{"formula": "one Co atom on a substrate-free 1T-HfS2 single layer with an isolated S vacancy in the upper atomic plane of S", "case": "where it lands from below", "xc": "r2SCAN+rVV10", "Bader charge on the Co atom [e]": -0.11, "nearest-neighbor Co–S distance [angstrom]": 2.15, "nearest-neighbor Co–Hf distance [angstrom]": 2.60}
{"formula": "reaction Ti(C2H5)Cl3* + H* → TiCl3* + C2H6* on Al-terminated γ-TiAl(110)", "xc": "r2SCAN+rVV10//rev-vdW-DF2", "remark": "this method puts whole depositions too far uphill; the energy of spin polarization is rev-vdW-DF2's; the slab's lower magnetic state isn't used", "surface reaction energy ΔE, each adsorbate in its own cell [eV]": 0.34}
{"formula": "freestanding ZrO2 membrane with (001) faces and 6 cation layers, derived from the polar oIII polymorph (Pca2_1)", "case": "polar axis c, with 2 × (F⁻ added on the positive face and O replaced by F on the negative face) per 27 Å² cell, faces named by its polarization as cut", "xc": "PBEsol on r2SCAN+rVV10 geometries", "remark": "not checked against measurements; the film left that phase as it relaxed, and what it became depends on the search; rough, as the bare film leaves this phase", "surface charge-pair formation energy E_f with respect to the clean film (per pair, HF in, H2O out, favorable if negative) [eV]": -2.947}
{"formula": "gaseous YCl3(NHMe2)⁻", "case": "doublet, anion of: trichloro(dimethylamine)yttrium", "xc": "ωB97X-D3(BJ)", "largest ∠Cl–Y–N [degrees]": 174}
{"formula": "tetragonal (P42/nmc) ZrO2:La with La at a cation-site fraction of 12.5% and compensating V_O at an O-site fraction of 3.12%", "case": "clamped to the polar phase's (111) plane at +2% biaxial strain, in its own lowest orientation, one quasi-random Zr28La4O62 cell", "xc": "PBEsol", "remark": "not checked against measurements; the tetragonal cell is distorted, and is tetragonal only on average", "minimum pseudocubic lattice parameter [angstrom]": 5.187, "intermediate pseudocubic lattice constant [angstrom]": 5.194, "longest cell edge in the pseudocubic setting [angstrom]": 5.253}
{"formula": "4H-silicon carbide", "case": "C-site vacancy adjacent to an As atom occupying a Si lattice site, on the hexagonal site of C and the hexagonal site of Si, net spin 1 μB at charge +2 and 0 μB at charge +1", "xc": "HSE06", "(+1/+2) level relative to the valence band maximum [eV]": 0.86, "(+1/+2) level's depth below the conduction band minimum [eV]": 2.28}
{"formula": "Te_S point defect in suspended monolayer 1T-SnS2", "xc": "HSE06", "remark": "the defect holds the carrier little better than the perfect sheet does; one charge is never the lowest in HSE06 (negative U); such values missed their lab check", "(0/+1) level relative to the valence band maximum [eV]": 0.28, "(0/+1) level's depth below the conduction band minimum [eV]": 2.24, "(+1/0) charge transition level relative to the vacuum level [eV]": -7.16}
{"formula": "reaction Ru(EtCp)(dmpd)* + O* → Ru(dmpd)* + cyclo[C(CH2CH3)(O)CHCHCHCH]* on Ru(0001) precovered with 5.0 O per nm²", "case": "1.59 nm² cell, dmpd: 2,4-dimethylpentadienyl", "xc": "RPBE//rev-vdW-DF2", "remark": "a lower path, on which other bonds change too, may exist; DFT didn't follow the whole path; the clean surface's cell may differ in width; the clean surface's value is doubtful; it binds differently on the clean surface", "transition-state destabilization relative to the clean surface, both energies referenced to the gas (positive = less stable) [eV]": -0.61}